When the (0001) surface of CrS2 in P-3m1 is calculated with r²SCAN+rVV10, the surface energy is 0.29 J/m2.

When Na₂AuSb in Cmcm, No. 63 is calculated with r2SCAN meta-GGA, the energy of the cheapest swap of two unlike atoms is 1.27 eV.